We ran LC-ωPBE-D3(BJ)/SMD//B3LYP-D4 on the aqueous cleavage of the Si-Si bond of SiF-Si across the dimer of a nine-atom cage cut from Si(100) and capped with H (a cluster model of silicon) by water (3 further explicit waters, in pure water, associative path) (remark: this method missed its lab check; the change with temperature is unreliable) and found that its common logarithm of the transition-state theory (TST) rate per bond per second in pure water at 80 °C is -0.7 and its common logarithm of the transition-state theory (TST) rate per bond per second in pure water at 160 °C is 0.2. We ran transition-state theory with Eckart tunneling on ωB97M-V//ωB97X-D3(BJ) on the gas-phase proton-transfer reaction Al(CH3)2F + HF → Al(CH3)F2 + CH4 (remark: this method missed its lab check on rates; overstated, as the saddle lies below the reactants) and found that its log₁₀ of the rate coefficient in cm³ molecule⁻¹ s⁻¹ at 100 °C in the high-pressure limit is -10.5, its log₁₀ of the rate coefficient in cm³ molecule⁻¹ s⁻¹ at 200 °C in the high-pressure limit is -11.0, its log₁₀ of the rate coefficient in cm³ molecule⁻¹ s⁻¹ at 300 °C in the high-pressure limit is -11.3 and its log₁₀ of the rate coefficient in cm³ molecule⁻¹ s⁻¹ at 400 °C in the high-pressure limit is -11.5. We ran HSE06 on nitrogen substituting for oxygen near the interface of amorphous SiO2 on amorphous InGaZnO4 (z = 1.3 Å into a-InGaZnO4 (z = 0 at interface 1), bonding neighbors: 1 Ga, 2 In) (remark: one site in one model) and found that its integrated spin density in charge state 0 is 1 μB, its shortest bond length of the N atom, to Ga, charge state 0 is 1.905 Å, its Q(N) from IAO analysis, charge state 0 is -0.67 e and its Hirshfeld spin moment of the N atom carrying the most spin, charge state 0 is 0.82 μB. When vanadium diffusion via vacancies in AlMo3 (space group Pm-3n) (substitutional on the Mo site, paired with a Mo vacancy, chemical potentials limited by the elemental phases or spontaneous vacancy formation, competing compounds neglected) is calculated with optB86b-vdW on r²SCAN geometries (remark: the same calculation in r2SCAN missed its lab check; an upper bound; diffusion in real samples may be far faster), the Q with thermal equilibrium vacancies (Mo-rich limit) is 6.35 eV and the Q with thermal equilibrium vacancies (Al-rich limit) is 6.05 eV.